Simulation summary

| Formula | Symmetry | Case | Theory | Remark | Result |
|---|---|---|---|---|---|
| monoclinic Sr3MoSe6 | C2/m, no. 12 | - | DFT-r2SCAN | doubtful: a missing or small moment may come from starting with too little spin, or none | density of states within about 0.2 eV of the Fermi level 0.566 states/eV per atom |
| hexagonal Ca3Ta2O3S4 | P63, no. 173 | - | optB86b-vdW | doubtful: it includes the strain energy of another functional's geometry | energy of formation -2.30 eV/atom |
| tetragonal LaCoGa5 | P4/mmm, no. 123 | - | DFT-PBEsol | - | energy of formation -0.46 eV/atom |
| trigonal Cu3In2 | P-3m1, no. 164 | - | DFT-PBEsol | - | energy of formation 0.01 eV/atom |
| PdGa | Pm-3m | - | DFT-r2SCAN | - | density 10.03 g/cm³; mean distance to the nearest neighbour 2.665 Å; lattice constant a 3.078 Å; mean distance from the Ga site to its 8 nearest neighbours 2.665 Å |
| tetragonal BeCd3Te4 | P-4m2, no. 115 | - | DFT-r2SCAN | - | volume 31.9 Å³/atom |
| monoclinic PdCo2Pt5Ni2 | P2/m, no. 10 | +2% uniaxial strain along [100] | DFT-PBEsol | - | calculated band gap 0.00 eV |
| monoclinic Pb2SnHgTe4 | P2/m, no. 10 | - | DFT (LDA) | - | density of states within about 0.2 eV of the Fermi level 0.267 states/eV per atom |
| monoclinic MnRuBr6 | C2/m, no. 12 | on the lattice of CuRuBr6 | vdW-DF2 | - | density of states within about 0.2 eV of the Fermi level 0.719 states/eV per atom; spin polarisation near the Fermi level -20.18 %; largest spin moment on one atom 3.986 μB |
| trigonal TiNbNi2Zn2 | P-3m1, no. 164 | +1.5% biaxial strain in the (0001) plane, other dimensions held | DFT-PBEsol | - | density of states within about 0.2 eV of the Fermi level 0.484 states/eV per atom; energy relative to the unstrained cell 6.496 meV/atom; mean in-plane stress, positive in tension 5.996 GPa |
| orthorhombic PbHg3Te4 | Amm2, no. 38 | Imm2 order | DFT-r2SCAN | doubtful: a label or description may not fit the structure that was computed | calculated band gap 0.00 eV |
| orthorhombic YGe3 | Cmcm, no. 63 | - | DFT-r2SCAN | - | elastic Debye temperature 371.9 K |
| tetragonal RuPtCoAl3 | P4mm, no. 99 | -3% biaxial strain in the (001) plane | DFT-r2SCAN | - | density of states within about 0.2 eV of the Fermi level 0.356 states/eV per atom; spin polarisation near the Fermi level 22.42 %; largest spin moment on one atom 0.624 μB |
| Ru9Ni | P-6m2 | - | PET-OMat-S (machine-learned potential) | - | shear modulus (Hill average) 158.8 GPa; Young's modulus (Hill average) 400.9 GPa; elastic constant C11 507.6 GPa; elastic constant C12 168.0 GPa; elastic constant C13 158.1 GPa; elastic constant C33 548.0 GPa |
| orthorhombic ordered MgS0.25Se0.75 | Amm2, no. 38 | +3.6% biaxial strain in the (001) plane | mTASK | - | mean electron mass 0.37 m_e |
| rhombohedral perovskite BiAlO3 | - | +2% biaxial strain in the (10-10) plane | DD-r²SCANH | - | calculated smallest direct gap 4.856 eV |
| tetragonal Sr2HfNiO6 | P4/mmm, no. 123 | P4/mmm order with 33% unlike pairs | MACE-MPA-0 (machine-learned potential) | - | volume 13.0 Å³/atom |
| rhombohedral CaPb2 | R-3m, no. 166 | - | LAK | - | volume 36.7 Å³/atom |
| hexagonal Rb2KAs | P63/mmc, no. 194 | +1% biaxial strain in the (0001) plane, other dimensions held | DFT-PBEsol | - | density of states within about 0.2 eV of the Fermi level 0.669 states/eV per atom; energy relative to the unstrained cell 0.749 meV/atom; mean in-plane stress, positive in tension 0.320 GPa |
| orthorhombic ordered ZnS0.2Te0.8 | Imm2, no. 44 | - | DFT-PBEsol | - | energy of formation -0.46 eV/atom |
| hexagonal Mg2Sc2O5 | P63/mmc, no. 194 | -3% uniaxial strain along [1-100] | DFT-PBEsol | - | volume 12.1 Å³/atom |
| CO2-III | Cmce | at 6 GPa | HSE06+D3 | - | calculated smallest direct gap 9.331 eV |
| CaAgBi | P-6m2 | - | DFT-r2SCAN | - | energy of formation -0.59 eV/atom |
| cubic TaPd | Pm-3m, no. 221 | - | SevenNet-0 (machine-learned potential) | - | energy of formation -0.19 eV/atom |
| CuCoSe2 | P-4m2 | on the lattice of MnCoSe2 | rVV10 | - | bulk modulus 25 GPa |
| hexagonal ZnPd3 | P63/mmc, no. 194 | on the lattice of MnPd3 | PET-OMat-S (machine-learned potential) | - | shear modulus (Hill average) 30.54 GPa; Young's modulus (Hill average) 85.69 GPa; elastic constant C11 182.8 GPa; elastic constant C12 135.9 GPa; elastic constant C13 114.3 GPa; elastic constant C33 231.2 GPa |
| tetragonal MnFe2Pt9 | P4/mmm, no. 123 | - | MACE-MPA-0 (machine-learned potential) | not the ground state; without LO-TO splitting | top optical phonon 200 cm-1 |
| C18H10F2N2O4 | P-1 | at 2 GPa | r²SCAN+rVV10 | - | calculated band gap 0.00 eV |
| monoclinic ordered Cs1.5Rb0.25K0.25HgP | Cm, no. 8 | on the lattice of Cs6RbKAu4P4 | DFT-HSE06 | - | density of states within about 0.4 eV of the Fermi level 0.254 states/eV per atom |
| monoclinic C4H7I2NS2 | Cc, no. 9 | at 2.5 GPa | DFT (LDA) | - | hole mass (harmonic mean over directions) 2.006 m_e |
| Co2FeNi6 | C2/m | - | EAM (force field) | - | volume 11.0 Å³/atom |
| orthorhombic Ag2CdSnS2Se2 | Ama2, no. 40 | - | PET-MAD-S 1.6 (machine-learned potential) | - | volume 26.7 Å³/atom |